First-principles data

Compound	Symmetry	Functional	Density of states within about 0.4 eV of the Fermi energy [states/eV per atom]	Maximum local spin moment [Bohr magnetons]
monoclinic NiMnO2	P2/m	PBEsol	0.769	4.098